Simulation summary

ferroelectric orthorhombic hafnium oxide, nitrogen-on-oxygen substitution next to an aluminum-on-hafnium substitution, ground-state structure at each charge state q
functional: DD-r2SCAN
remark: the supercell may bias an open shell's anisotropy; not checked against measurements
strain derivative of the defect formation energy, dE_f/dε, for biaxial tension in the (001) plane, q = +1, EF at the VBM: 3 meV/%
strain coefficient of the formation energy for uniaxial stress along [100], tension positive, charge state q = +1, EF = VBM: 6 meV/%

gas-phase dissociation GeEtCl3 → GeCl3 + C2H5
functional: B2GP-PLYP-D3(BJ)//ωB97X-D3(BJ)
remark: not checked against measurements
dissociation energy at 0 K: 3.26 eV

the gas-phase reaction AlH2(SMe) → AlH + MeSH
functional: PBE0-D3(BJ)
remark: not checked against measurements
ΔH^‡(298 K), single step: 246.9 kJ/mol
activation entropy ΔS‡ at T = 298 K and p = 1 bar for a single step: 4 J/(mol K)

bare NiSi(010), in the setting Pnma, whose b is the shortest axis, surface Si atom (bonded to 4 Ni and Si, and to C of the adsorbate; 0.1 Å above the adsorbate-free surface's top heavy atom) beside intact adsorbed CF, coverage 0.89 per nm²
functional: r2SCAN+rVV10
remark: the thin slab distorts; the surface is metastable, as it has a lower form; a bond of the surface opens
min. Si-Ni bond distance: 2.31 Å
longest Si-Ni bond distance: 2.43 Å
length of the Si–Si bond: 2.57 Å
Si–C bond length to the adsorbate: 1.90 Å

amorphous In-Ga-Zn-O (In:Ga:Zn = 1:1:2), In atom (neighbours O at 2.07, 2.08, 2.11 and 2.12 Å; nearest metal Zn at 2.91 Å; 4.34 Å from the defect) at an O vacancy holding one H (charge 0; as H on metal; the missing O was bonded to 1 In, 1 Ga and 2 Zn; nearest metals In at 2.0 Å, In at 2.0 Å, Zn at 2.1 Å, Ga at 2.6 Å and Zn at 3.3 Å)
functional: LAK on r2SCAN geometries
remark: a learned potential made the glass; it may ionize in a larger cell; this form is never the stable one in HSE06
s-like net spin within the atom's PAW radius: 0.004 electrons
spin-up minus spin-down p occupancy of the atom's PAW sphere: 0.000 electrons
l = 2 spin population in the atom's PAW augmentation sphere: 0.000 electrons

amorphous Ga-Zn-O with Ga:Zn = 1:2, O atom (of a hydroxyl; neighbours Zn at 2.03 Å (which has 4 O), Zn at 2.12 Å (4 O), Zn at 2.13 Å (4 O); H at 0.972 Å; 0.97 Å from the defect) at interstitial H (charge +1; as a hydroxyl; nearest metals Zn at 2.5 Å, Zn at 2.5 Å, Zn at 2.5 Å, Zn at 2.9 Å and Ga at 2.9 Å)
functional: HSE06 on r2SCAN geometries
remark: such values missed their lab check; a learned potential made the glass
NQCC C_Q for ¹⁷O: -6.16 MHz
electric-field-gradient (EFG) asymmetry η: 0.45

carbon (C) (Fd-3m), under uniaxial compression along [111], all other stress components relaxed
functional: GGA-PBEsol
true stress in compression at 0.8% strain: 9.91 GPa
true stress in compression at 2% strain: 25.6 GPa
true stress in compression at 4% strain: 54.2 GPa
true stress in compression at 6% strain: 85.5 GPa
true stress in compression at 8% strain: 119.7 GPa
true stress in compression at 10% strain: 156.7 GPa

Mo impurity at the fcc Cu Σ9 (221)[1-10] symmetric tilt GB, replacing Cu, 5.21 solute atoms per nm²
functional: r2SCAN meta-GGA
remark: the solute changed the boundary's structure
minimum Mo-Mo distance: 2.53 Å
shortest Mo-Cu contact: 2.71 Å
Q_Bader of solute Mo: 0.46 e
grain boundary expansion relative to the clean boundary, measured along the boundary normal: 0.16 Å

corundum (alumina), niobium-on-aluminum substitution
functional: r2SCAN with HSE06 band edges
remark: such peaks were too low in GaN
peak photon energy emitted if electron capture by the +2 charge state is radiative: 3.13 eV

Ir monomer on Co(10-10)
functional: RPBE
ΔEex (exchange with a surface atom): -0.508 eV

O_i in a-In-Ga-Zn-O (In:Ga:Zn = 4:1:1), site optimized at q = 0 to a peroxide unit, with In neighbors 2.22, 2.30 and 2.30 Å from one O and 2.16 and 2.17 Å from the other
functional: HSE06 hybrid DFT
remark: a learned potential made the glass; not checked against measurements, and a related check on crystals missed; one site in one model; includes a lasting rearrangement of the glass
transition level ε(0/2-) measured from the VBM: 1.54 eV

the gas-phase dissociation TaCl2(OEt) → TaCl2 + OEt
functional: PBE0-D3(BJ)//ωB97X-D3(BJ)
remark: not checked against measurements; a ground state's spin is unsure; a structure keeps a stray imaginary mode
dissociation energy at 0 K: 4.84 eV